Calculated properties

Formula; Space group; System; Method; Result
Si4GeC3; P-43m; P substituting for Ge, 1 in 4; DFT-PBE; substitution energy -2.60 eV
GeSiO4; P21/c; neutral O vacancy (next to 1 Ge and 2 Si), 36-atom cell, from the pure elements; SevenNet-l3i5 (machine-learned potential); energy of formation 4.94 eV